perovskite CrYO3
functional: PBE+U
ΔH_f: -3.22 eV atom⁻¹

MnNiSe2 [R-3m]
functional: DFT (PBEsol)
remark: doubtful
ΔH_f: -0.19 eV atom⁻¹

Nb2CaSe6 [P42/mnm]
functional: SevenNet-0 (machine-learned potential)
ΔH_f: -0.83 eV atom⁻¹

VCoTe4 [Cmmm]
functional: TPSS
remark: doubtful: it includes the strain energy of another functional's geometry
ΔH_f: -0.03 eV atom⁻¹

MnFePtNi5 [P4/mmm]
functional: MACE-MPA-0 (machine-learned potential)
ΔH_f: -0.14 eV atom⁻¹

W3VGe2Si6 [Cm]
functional: DFT (PBEsol)
ΔH_f: -0.36 eV atom⁻¹

TaBa2ScO6 [P4/mmm]
functional: SevenNet-0 (machine-learned potential)
ΔH_f: -3.22 eV atom⁻¹

V3Rb3O8 [P-3m1]
functional: PBE+U
ΔH_f: -2.41 eV atom⁻¹

InSbSe3 [R3m]
functional: MACE-MPA-0+D3(BJ) (machine-learned potential)
ΔH_f: -0.43 eV atom⁻¹

chalcopyrite SnCdSb2
functional: DFT-LDA
ΔH_f: 0.00 eV atom⁻¹

C7Si3 [R3m]
functional: DFT (r2SCAN)
remark: doubtful: it includes the strain energy of another functional's geometry
ΔH_f: 0.31 eV atom⁻¹

MoHfS4 [P-6m2]
functional: DFT-LDA
remark: doubtful: it includes the strain energy of another functional's geometry
ΔH_f: -1.22 eV atom⁻¹